DFT results

- Ti4Ta4CrMo (P-1): DFT-r2SCAN atomic volume 16.7 A^3/atom
- rhombohedral KLaAg2I6 (R3): DFT-PBEsol bulk modulus B0 23 GPa
- trigonal Mg2LuAs2 (P-3m1): PET-OMAD-S (machine-learned potential) lowest Γ-point phonon frequency excluding acoustic modes (imaginary reported as negative) 99.92 1/cm
- hexagonal FrYO2 (P63/mmc): DFT-r2SCAN heat of formation -2.80 eV/atom